r2SCAN+rVV10 on rescaled r2SCAN geometries run on TiB2 in P6/mmm, F trapped at a vacancy of Ti (remark: not checked against measurements) finished: log10 of the vacancies per host atom needed to trap half of the F (100 °C) = -43.0, log10 of the vacancies per host atom needed to trap half of the F (400 °C) = -24.4, log10 of the vacancies per host atom needed to trap half of the F (800 °C) = -15.8